First-principles data

Task: estimate the r2SCAN meta-GGA result for AlIn3AsSb3 in Pmm2 (remark: doubtful: the gap is so narrow that the bands may be inverted).
Answer: hole mass (harmonic mean over directions) 0.059 m_e

Q: What does DFT (PBEsol) give for CdBe3STe3 in R3m?
A: The hole mass (harmonic mean over directions) is 0.350 m_e, the shear modulus (Hill average) is 30.51 GPa, the Young's modulus (Hill average) is 78.17 GPa, the elastic constant C11 is 101.1 GPa and the elastic constant C12 is 34.00 GPa.